DFT results

SevenNet-l3i5 (machine-learned potential) predicts that SnIn2GeO6 in R3 has a wavenumber of the lowest-lying optical phonon at the Brillouin zone centre (negative if imaginary) of 91.81 cm^-1.
MACE-MPA-0 (machine-learned potential) gives Ta2Si3C5 in R3m a wavenumber of the lowest-lying optical phonon at the Brillouin zone centre (negative if imaginary) of 10.28 cm^-1.
DFT (LDA) predicts that a free-standing 2D crystal of BiSbI₆ has a wavenumber of the lowest-lying optical phonon at the Brillouin zone centre (negative if imaginary) of 29.54 cm^-1.
PET-OMat-S (machine-learned potential) gives MnNiCo2 in P4mm a wavenumber of the lowest-lying optical phonon at the Brillouin zone centre (negative if imaginary) of 90.83 cm^-1.